Calculated properties

Ba3Dy2O5Cl2 (space group I4/mmm, #139) by HSE => electronic permittivity 3.49, refractive index 1.87, birefringence 0.015, reflectance below the gap 0.092, electronic polarisability 26.4 Å³ per formula unit